HSEsol gives monoclinic Li2AgVS3Se in Cm (remark: doubtful: it includes the strain energy of another functional's geometry) an energy of mixing from Ag3VS3Se and Li3VS3Se in the R3m structure of -13.16 meV/atom.